- B8P2As2Bi3Sb (space group No. 6): r2SCAN hole effective mass (harmonic mean over directions) 0.213 m0, E_mix (ref. B4PAsSb2 and B4PAsBi2, both R3m) 1.266 meV/atom
- Pd3NiSe6 (space group No. 146): LDA (remark: doubtful) mean density of states in a window of roughly ±0.4 eV centred on E_F 0.519 states/eV per atom
- Ti5Pd (space group No. 123), (110) facet, 4.1-Å-thick slab: HSE06 mean density of states in a window of roughly ±0.2 eV centred on E_F 0.654 states/eV per atom
- EuMg2H6 (space group No. 123): HISS calculated maximum gap around the Fermi energy 2.155 eV, calculated E_LUMO − E_HOMO 2.155 eV, largest atomic spin magnetic moment 6.852 Bohr magnetons
- palmierite-type strontium orthovanadate, Ca atom occupying a Sr lattice site (6-fold site), 1-in-12 replacement: HSE06 (remark: doubtful: it includes the strain energy of another functional's geometry) substitutional energy 0.35 eV
- MgZnSiO4 (space group No. 10): vdW-DF electron band mass 0.36 m0
- Ti2Bi (space group No. 139): LDA mean density of states in a window of roughly ±0.4 eV centred on E_F 1.300 states/eV per atom
- Mg3YCu3 (space group No. 176), (0001) facet, 10.9-Å-thick slab: r2SCAN mean distance to the closest neighbouring atom 2.644 Å, slab thickness between the outermost nuclei 9.197 Å, shortest interatomic distance 2.557 Å